(1 1 0)-oriented zircon-type hafnium silicate surface, 7.0 Å slab / r2SCAN / computed bandgap 4.89 eV; vs observed: bulk HfSiO4 (amorphous): band gap = 6.0 eV
Al$_{2}$AsSb in Fdd2, no. 43 / r2SCAN / computed bandgap 1.55 eV
Ru2Co3 in Immm, (110) surface, 8.4 Å film / PBEsol / computed bandgap 0.00 eV
(1 0 0)-oriented Zr$_{2}$Sn surface in Pnma, no. 62, 11.8 Å slab / HSE06 / computed bandgap 0.00 eV
Pd$_{2}$Au$_{6}$Al, slab cut parallel to the (100) plane, ~14 Å thick, indexed on the ordered crystal's axes / r2SCAN / computed bandgap 0.00 eV
Ba$_{2}$CaLa$_{3}$Ge$_{3}$Sn$_{3}$ in C2, no. 5 / r2SCAN / computed bandgap 0.00 eV
(1 1 0)-oriented AuInSb surface in F$\bar{4}$3m, no. 216, 4.7 Å slab / WC / computed bandgap 0.00 eV
W$_{3}$S$_{4}$Te$_{2}$ in Cm, no. 8, two-dimensional crystal, layer count 2 / HLE16 (remark: doubtful: the gap is so narrow that the bands may be crossed or inverted) / computed bandgap 0.04 eV
(0 0 1)-oriented SrMgZn surface in P4/nmm, no. 129, 8.0 Å slab / HSE03 / computed bandgap 0.00 eV
(11$\bar{2}$0)-oriented Y$_{4}$PdCu$_{2}$Zn surface in R$\bar{3}$m, no. 166, 7.3 Å slab / HSE06 / computed bandgap 0.00 eV
La$_{2}$Pd$_{2}$Au$_{3}$ in C2/m, no. 12 / HSE06 / computed bandgap 0.00 eV
Y$_{2}$Lu$_{2}$S$_{3}$O$_{4}$ in Amm2, no. 38 / PBEsol / computed bandgap 1.92 eV
(11$\bar{2}$0)-oriented BaPtTeO$_{6}$ surface in P312, no. 149, 10.5 Å slab / HSE06 (remark: doubtful: the cells may differ in a second way, such as a distortion that only some of them made, so their differences needn't come from the stated change) / computed bandgap 2.48 eV
BaSrBi$_{2}$Cu$_{2}$S$_{6}$ in Amm2, no. 38 / WC / computed bandgap 1.47 eV
Ni6BSn2 in Fm-3m, (111) surface, 13.0 Å film / HSE06 / computed bandgap 0.00 eV
CsRbSrSn2S4 in Cm / evGW0@PBEsol / computed bandgap 1.83 eV